Crystal & Symmetry & Theory & ΔEf [eV/atom] \\
\hline
stannite Cu2CdSnS4 & I-42m & r2SCAN & -0.5 \\
BeGeP2 & I-42d & HSE06 & -0.3 \\